Computed values

cubic barium iron titanium oxide (Ba<sub>4</sub>Fe<sub>3</sub>TiO<sub>12</sub>) in #204 by DFT (r2SCAN) -> energy of formation -2.50 eV/atom